Compound; Space group; System; Functional; Remark; Result
Co; P63/mmc; ledge along [0001] on the (10-10)-oriented surface, monolayer-high step on the unreconstructed (3-1-20) vicinal surface, 6.1 Å wide terraces with closely spaced top two planes, edge termination second lowest in PBEsol energy, with 5-fold coordinated Co as its least coordinated atom; DFT (PBEsol); such dipoles came out smaller than the few measured ones; dipole moment per step-edge period μ_step (positive for a work function decrease) 0.331 D
Rh; Fm-3m; freestanding (111) thin film (t = 3.95 nm), 18-atomic-layer-thick film; PBEsol on rescaled r2SCAN geometries; functionals differ widely on its moments; maximum magnetic moment per atomic site 0.00 μB
GaAs; -; interstitial Ta, spin-polarized, total moment 2 μB at charge state +1 and 1 μB at charge state 0; HSE06 hybrid DFT; such barriers missed their lab check, and real ones can be far lower; "height of the crossing point above the initial-state minimum in the configuration coordinate diagram, electron capture at q = +1 0.03 eV; Marcus barrier height for electron trapping at the defect with charge +1 0.03 eV; Marcus hole-capture barrier, q = 0 1.51 eV"
amorphous In-Zn oxide (In:Zn = 1:1); -; Zn atom (bonded to 4 O at 1.90 to 2.03 Å) (the lower in coupling of 2 such), defect-free, quenched sample 5; r2SCAN meta-GGA; "such values missed their lab check; a learned potential made the glass"; "C_Q(⁶⁷Zn) 18.2 MHz; quadrupolar asymmetry parameter ηQ 0.86"
amorphous phase of Nb2O5; -; reaction Nb-O + NH3 → Nb-NH2 + H-O of one molecule with one Nb-O bond, on average for 3 bonds taken as representative; r2SCAN on r2SCAN+rVV10 geometries; "the same calculation in r2SCAN+rVV10 missed its lab check on reaction energies; a learned potential made the glass; the search is unsure in glasses with a metal; at some sites the attacked bond doesn't fully break"; E(product) − E(empty glass) − E(free molecule) 0.65 eV
step N2O* → N2* + O* on DMPD-precovered Ru(0001) (1.3 DMPD/nm²); -; 1.59 nm² cell, dmpd: 2,4-dimethylpentadienyl; r2SCAN+rVV10//rev-vdW-DF2; not checked against measurements; ΔE of reaction with adsorbates at infinite separation -2.75 eV
clean m-ZrO2(-111); -; "etch step *ZrBr + HBr(g) → *ZrBr-Br + H (on 1 O), where Br is shared with Zr (HBr splitting its H-Br bond; once the site has reacted with 1 HBr), lateral cell area of 1.33 nm²"; r2SCAN+rVV10; "not checked against measurements; a barrierless path may exist; a higher saddle may lie on the way; the saddle covers only a later part of the step"; "ETS − E_intermediate 0.32 eV; TS energy relative to separated reactants -0.43 eV"
MoF6 adsorbed on Mo(110) precovered with 23.2 B per nm²; -; 1.12 nm² cell; rev-vdW-DF2; this method missed its lab check on clean surfaces; "adsorption energy, with more negative values meaning stronger binding -0.83 eV; adsorption energy relative to that on the clean surface (positive = destabilized) 1.76 eV"
amorphous Ga-Zn oxide (Ga:Zn = 1:1); -; "Ga atom (with a share of the trapped electrons; neighbours O at 1.94, 1.95, 2.03 and 2.05 Å; nearest metal Ga at 2.47 Å; 2.64 Å from the defect) at interstitial H (charge -1; as a hydroxyl; nearest metals Zn at 2.4 Å, Zn at 2.5 Å, Ga at 2.6 Å, Zn at 2.7 Å and Ga at 2.9 Å)"; LAK on r2SCAN geometries; "such values missed their lab check; a learned potential made the glass; metals trap two of the electrons"; "gallium-71 quadrupolar coupling C_Q -28.8 MHz; quadrupolar asymmetry parameter ηQ 0.60"
amorphous InGaZnO4 with 6.9 OH groups/nm²; -; "C atom (in C4H11O3Si; bonded to 3 H and C; one of 2 alike) of the adsorbed product of the step O-Si(OEt)3* + H2O → O-Si(OH)(OEt)2* + EtOH (earlier: Si(OEt)4 binds at O-H and loses OEt as EtOH), surface coverage 0.86 nm⁻²"; HSE06 ΔSCF on r2SCAN+rVV10 geometries; "its lab check passed, but had no case like this; one small patch, and a learned potential made the glass; the surface is metastable, as it has a lower form; the product may have lower forms"; C 1s core-level binding energy (CLBE, from the surface's pre-adsorption vacuum level, aligned to one measured peak) 289.20 eV
a Ge dangling bond (backed by three Ge) near the interface of GeO2 on Ge(001); -; 0.9 Å into the Ge from interface 1, total charge 0, reaction: Ge-H + NH3 → Ge-NH2 + H2; r2SCAN+rVV10 + transition-state theory with a kT/h prefactor; "one path at one site in one model; a route with other bond changes is lower; an end point may not be fully relaxed; not checked against measurements"; "log10 of the ZPE-corrected forward rate constant in s⁻¹ at 125 °C -7.7; log10 of the ZPE-corrected forward rate constant in s⁻¹ at 400 °C 0.9; zero-point-corrected log10 of the reverse reaction rate in s⁻¹ at 125 °C -6.9; zero-point-corrected log10 of the reverse reaction rate in s⁻¹ at 400 °C 1.4"
tetragonal (P42/nmc) ZrO2 with La on 6.25% of the cation sites and Cl on 3.12% of the anion sites; -; stress-free, one quasi-random Zr30La2O62Cl2 cell; r2SCAN+rVV10; "not checked against measurements; the tetragonal cell is distorted, and is tetragonal only on average"; "pseudocubic short-axis length 5.158 Å; bpc (apc ≤ bpc ≤ cpc) 5.204 Å; largest pseudocubic lattice parameter 5.267 Å"
TaC; Fm-3m; Sb diffusion by exchange with a vacancy, substitutional on the C site, paired with a C vacancy, chemical potentials limited by the elemental phases or spontaneous vacancy formation, competing compounds neglected; RPBE on r2SCAN geometries; "the same calculation in r2SCAN missed its lab check; may not be converged with the cell's size; diffusion in real samples may be far faster"; "Ea for diffusion, equilibrium cv, Ta-rich 3.23 eV; Ea for diffusion, equilibrium cv, C-rich 3.64 eV"
Si0.5Ge0.5(100)-(2×1) with its dimer atoms each bearing one Cl; -; etch step (*Ge)2(*SiCl)GeCl + Cl(g) → Ge-Cl-Si, with the radical bridging the two atoms whose bond has parted (Cl• breaking the Ge-Si dimer bond, from the Ge side), initial Ge coordination: Cl at 2.16, Ge at 2.44, Ge at 2.45, Si at 2.47 Å, lateral cell area 1.22 nm²; HSE06-D3(BJ)//r2SCAN+rVV10; "not checked against measurements; its electronic state is in doubt; one random arrangement of the alloy; other bonds change too; without the halogen atom's spin-orbit coupling"; reaction energy ΔEr from the isolated reactants to the product -1.40 eV
clean Ge(100)-p(2×2) buckled-dimer surface after addition of 3.1 F atoms per nm²; -; recoil ejection of GeF from the surface, GeF with 3 Ge-Ge bonds to the surface given a translational kick straight out along the normal, its Ge starting 1.67 Å under the highest atom, in a 1.28 nm² cell at 0 K; RPBE on r2SCAN geometries; the same calculation in r2SCAN missed its lab check on differences between elements' cohesive energies; energy to remove a neutral GeF fragment to infinity without any relaxation 3.50 eV
amorphous oxide with a metal composition of In:Ga:Zn = 3:2:1; -; "In atom (with a share of the trapped electrons; neighbours O at 2.16, 2.16, 2.20 and 2.29 Å; nearest metal Ga at 2.91 Å; 1.46 Å from the defect) at an O vacancy (charge 0; the missing O was bonded to 2 In and 1 Ga; nearest metals In at 1.5 Å, In at 1.8 Å, Ga at 2.2 Å, In at 3.6 Å and Ga at 3.7 Å)"; HSE06 on r2SCAN geometries; "such values missed their lab check, which had only other elements; a learned potential made the glass; the structure isn't a minimum in HSE06"; "¹¹⁵In C_Q 177 MHz; quadrupolar asymmetry parameter ηQ 0.51"